bare GaP(110), etch step *GaCl + HCl(g) → *GaCl-Cl + H (on 1 P), where Cl is shared with Ga (HCl splitting its H-Cl bond; once the site has reacted with 1 HCl), 1.25 nm² cell by r2SCAN+rVV10 (remark: the saddle covers only a later part of the step) -> zero-point correction to the activation barrier (from the start of the path) 0.00 eV, zero-point correction to the transition-state energy (relative to the separated reactants) 0.07 eV